Computed values

## BaY2NiO5 (#71)
PBE results
magnetic moment: 0.00 Bohr magnetons per atom

## TaNiP2 (#62)
r²SCAN results
density: 9.18 g/cm3
E_compound − E_competing phases: 8 meV atom⁻¹
crystal binding energy relative to isolated atoms: 5.59 eV per atom
density of states at the Fermi energy: 0.26 per eV per atom